CdSn5O6 (Pm); DFT (LDA) (remark: doubtful: it includes the strain energy of another functional's geometry); formation energy: -1.31 eV atom⁻¹